DFT results

compound & symmetry & functional & result \\
\hline
triclinic C8H24La2O20P4 & P-1, No. 2 & r2SCAN + SOC & hole-band spin splitting 0.00 meV; coefficient α of the SOC-induced valence-band spin splitting 0.00 eV Å; spin-orbit-induced spin splitting in the conduction band 0.00 meV; CB spin-splitting coefficient α 0.00 eV Å \\
trigonal In2ZrF6 & P-3m1, No. 164 & r2SCAN + SOC & hole-band spin splitting 0.00 meV; coefficient α of the SOC-induced valence-band spin splitting 0.00 eV Å; spin-orbit-induced spin splitting in the conduction band 0.00 meV; CB spin-splitting coefficient α 0.00 eV Å \\
rhombohedral Ba2AlTaO6 (barium aluminum tantalate) & R-3m, No. 166 & r2SCAN + SOC & hole-band spin splitting 0.00 meV; coefficient α of the SOC-induced valence-band spin splitting 0.00 eV Å; spin-orbit-induced spin splitting in the conduction band 0.00 meV; CB spin-splitting coefficient α 0.00 eV Å \\
rhombohedral Rb2Zn3PdF12 & R-3m, No. 166 & r2SCAN + SOC & hole-band spin splitting 0.00 meV; coefficient α of the SOC-induced valence-band spin splitting 0.00 eV Å; spin-orbit-induced spin splitting in the conduction band 0.00 meV; CB spin-splitting coefficient α 0.00 eV Å \\
hexagonal Cs3Mo2O7Br & P63/mmc, No. 194 & r2SCAN + SOC & hole-band spin splitting 0.00 meV; coefficient α of the SOC-induced valence-band spin splitting 0.00 eV Å; spin-orbit-induced spin splitting in the conduction band 0.00 meV; CB spin-splitting coefficient α 0.00 eV Å \\
xenotime YPO4 & I41/amd & r2SCAN + SOC & hole-band spin splitting 0.00 meV; coefficient α of the SOC-induced valence-band spin splitting 0.00 eV Å; spin-orbit-induced spin splitting in the conduction band 0.00 meV; CB spin-splitting coefficient α 0.00 eV Å \\
triclinic C20H14F4O4 & P-1, No. 2 & r2SCAN + SOC & hole-band spin splitting 0.00 meV; coefficient α of the SOC-induced valence-band spin splitting 0.00 eV Å; spin-orbit-induced spin splitting in the conduction band 0.00 meV; CB spin-splitting coefficient α 0.00 eV Å \\
triclinic C8H21O4PS & P-1, No. 2 & r2SCAN + SOC & hole-band spin splitting 0.00 meV; coefficient α of the SOC-induced valence-band spin splitting 0.00 eV Å; spin-orbit-induced spin splitting in the conduction band 0.00 meV; CB spin-splitting coefficient α 0.00 eV Å \\
orthorhombic Ba4MgTa10O30 & Imm2, No. 44 & r2SCAN + SOC & hole-band spin splitting 0.00 meV; spin-orbit-induced spin splitting in the conduction band 8 meV \\
rhombohedral K2Ge(IO3)6 & R-3, No. 148 & r2SCAN + SOC & hole-band spin splitting 0.00 meV; coefficient α of the SOC-induced valence-band spin splitting 0.00 eV Å; spin-orbit-induced spin splitting in the conduction band 0.00 meV; CB spin-splitting coefficient α 0.00 eV Å \\
RbZnPS4 & P21/m & r2SCAN + SOC & hole-band spin splitting 0.00 meV; coefficient α of the SOC-induced valence-band spin splitting 0.00 eV Å; spin-orbit-induced spin splitting in the conduction band 0.00 meV; CB spin-splitting coefficient α 0.00 eV Å \\
rhombohedral CeZnPN & R-3m, No. 166 & r2SCAN + SOC & hole-band spin splitting 0.00 meV; coefficient α of the SOC-induced valence-band spin splitting 0.00 eV Å; spin-orbit-induced spin splitting in the conduction band 0.00 meV; CB spin-splitting coefficient α 0.00 eV Å \\
monoclinic C11H16O6 & P21, No. 4 & r2SCAN + SOC & hole-band spin splitting 0.00 meV; spin-orbit-induced spin splitting in the conduction band 0.00 meV \\
beta-zirconium oxide phosphate & - & r2SCAN + SOC & hole-band spin splitting 0.00 meV; coefficient α of the SOC-induced valence-band spin splitting 0.00 eV Å; spin-orbit-induced spin splitting in the conduction band 0.00 meV; CB spin-splitting coefficient α 0.00 eV Å \\
orthorhombic Ba3H5Cl & Cmcm, No. 63 & r2SCAN + SOC & hole-band spin splitting 0.00 meV; coefficient α of the SOC-induced valence-band spin splitting 0.00 eV Å; spin-orbit-induced spin splitting in the conduction band 0.00 meV; CB spin-splitting coefficient α 0.00 eV Å \\
YF3 & Cmcm & r2SCAN + SOC & hole-band spin splitting 0.00 meV; coefficient α of the SOC-induced valence-band spin splitting 0.00 eV Å; spin-orbit-induced spin splitting in the conduction band 0.00 meV; CB spin-splitting coefficient α 0.00 eV Å \\
monoclinic HgSbI & C2/m, No. 12 & r2SCAN + SOC & hole-band spin splitting 0.00 meV; coefficient α of the SOC-induced valence-band spin splitting 0.00 eV Å; spin-orbit-induced spin splitting in the conduction band 0.00 meV; CB spin-splitting coefficient α 0.00 eV Å \\
trigonal NaPbYCl6 & P-31c, No. 163 & r2SCAN + SOC & hole-band spin splitting 0.00 meV; coefficient α of the SOC-induced valence-band spin splitting 0.00 eV Å; spin-orbit-induced spin splitting in the conduction band 0.00 meV; CB spin-splitting coefficient α 0.00 eV Å \\
triclinic Rb3HS & P-1, No. 2 & r2SCAN + SOC & hole-band spin splitting 0.00 meV; coefficient α of the SOC-induced valence-band spin splitting 0.00 eV Å; spin-orbit-induced spin splitting in the conduction band 0.00 meV; CB spin-splitting coefficient α 0.00 eV Å \\
rhombohedral Y3Ag3TiSe8 & R-3m, No. 166 & r2SCAN + SOC & hole-band spin splitting 0.00 meV; coefficient α of the SOC-induced valence-band spin splitting 0.00 eV Å; spin-orbit-induced spin splitting in the conduction band 0.00 meV; CB spin-splitting coefficient α 0.00 eV Å \\
monoclinic C10H8Cl2N2OPb & C2, No. 5 & r2SCAN + SOC & hole-band spin splitting 3 meV; spin-orbit-induced spin splitting in the conduction band 0.00 meV \\
brüggenite (Ca(IO3)2·H2O) & - & r2SCAN + SOC & hole-band spin splitting 0.00 meV; coefficient α of the SOC-induced valence-band spin splitting 0.00 eV Å; spin-orbit-induced spin splitting in the conduction band 0.00 meV; CB spin-splitting coefficient α 0.00 eV Å \\
monoclinic As4Se2S3 & C2/c, No. 15 & r2SCAN + SOC & hole-band spin splitting 0.00 meV; coefficient α of the SOC-induced valence-band spin splitting 0.00 eV Å; spin-orbit-induced spin splitting in the conduction band 0.00 meV; CB spin-splitting coefficient α 0.00 eV Å \\
orthorhombic RbKTe & Pnma, No. 62 & r2SCAN + SOC & hole-band spin splitting 0.00 meV; coefficient α of the SOC-induced valence-band spin splitting 0.00 eV Å; spin-orbit-induced spin splitting in the conduction band 0.00 meV; CB spin-splitting coefficient α 0.00 eV Å \\